First-principles data

Formula & Space group & Case & Theory & Remark & Result \\
\hline
HfAu2 intermetallic & I4/mmm, no. 139 & - & DFT-PBEsol & - & density of states within about 0.2 eV of the Fermi level 0.479 states/eV per atom; mean Fermi velocity 3.026 10⁵ m/s \\
ordered W0.5Mo0.5Te2 & - & 2D form & LDA (VWN) & - & density of states within about 0.2 eV of the Fermi level 0.200 states/eV per atom \\
cobalt arsenide (CoAs) & Pnma, no. 62 & -1.5% biaxial strain in the (001) plane & PW91 & - & density of states within about 0.2 eV of the Fermi level 0.579 states/eV per atom; spin polarisation near the Fermi level 19.67 %; largest spin moment on one atom 0.287 μB \\
TiS & P63/mmc & +1% uniaxial strain along [0001], other dimensions held & DFT-PBEsol & - & density of states within about 0.2 eV of the Fermi level 0.588 states/eV per atom; mean Fermi velocity 2.679 10⁵ m/s \\
Ga2AlNSb2 & I-4m2, no. 119 & +1% biaxial strain in the (110) plane & DFT-PBE & - & density of states within about 0.2 eV of the Fermi level 0.345 states/eV per atom; energy relative to the unstrained cell 1.026 meV/atom; mean in-plane stress, positive in tension 0.705 GPa \\
Ru2NS & Pmm2 & - & DFT (LDA) & - & density of states within about 0.2 eV of the Fermi level 0.562 states/eV per atom; mean Fermi velocity 3.476 10⁵ m/s \\
InAl5 & C2/m & +4.5% uniaxial strain along [001], other dimensions held & DFT-PBE & - & density of states within about 0.2 eV of the Fermi level 0.447 states/eV per atom; energy relative to the unstrained cell 9.769 meV/atom; uniaxial stress, positive in tension 3.346 GPa \\
antiperovskite Sc3InN & - & -1.5% biaxial strain in the (001) plane & r2SCAN+SOC & - & density of states within about 0.2 eV of the Fermi level 0.446 states/eV per atom \\
AuCuSn2 intermetallic & Pmma, no. 51 & +1.5% shear strain between [100] and [001] & DFT-r2SCAN & - & density of states within about 0.2 eV of the Fermi level 0.330 states/eV per atom \\
PdAuSn8 intermetallic & C222, no. 21 & -0.8% uniaxial strain along [010] & DFT-PBEsol & doubtful & density of states within about 0.2 eV of the Fermi level 0.414 states/eV per atom; energy relative to the unstrained cell 0.166 meV/atom \\
BiFeS3 & R3m & - & DFT-PBE & - & density of states within about 0.2 eV of the Fermi level 0.669 states/eV per atom; spin polarisation near the Fermi level -53.48 %; largest spin moment on one atom 2.266 μB \\
In2Al3N2As3 & R3m & - & DFT-PBEsol & - & density of states within about 0.2 eV of the Fermi level 0.086 states/eV per atom \\
lead tin niobium oxide (PbSnNb2O6) & P4/mmm, no. 123 & - & revPBE & - & density of states within about 0.2 eV of the Fermi level 0.411 states/eV per atom \\
tetratin triphosphide (Sn4P3) & R-3m, no. 166 & +1.5% uniaxial strain along [11-20] & DFT-PBE & - & density of states within about 0.2 eV of the Fermi level 0.321 states/eV per atom; energy relative to the unstrained cell 1.328 meV/atom; uniaxial stress, positive in tension 1.186 GPa \\
tantalum disulfide (TaS2) & Pnnm, no. 58 & on the lattice of RuS2 & DFT-PBEsol & - & density of states within about 0.2 eV of the Fermi level 0.706 states/eV per atom \\
GeSi3C3Sn & P3m1, no. 156 & +2.4% biaxial strain in the (11-20) plane & DFT (LDA) & - & density of states within about 0.2 eV of the Fermi level 0.144 states/eV per atom; energy relative to the unstrained cell 16.36 meV/atom; mean in-plane stress, positive in tension 7.833 GPa \\